{"compound": "a free-standing (100) film of 6 cation layers cut from polar orthorhombic (Pca21) HfO2", "system": "polar axis c, 1×2 cell, bare, doped with 1 Nb for Hf and 1 N for O per 51 Å² cell, dopants in the second cation layer", "method": "r²SCAN+rVV10", "remark": "not checked against measurements; the doped film is only metastable", "nearest Nb–N separation [Å]": 1.92, "mean Δ(bond vector) far from dopants [Å]": 0.01}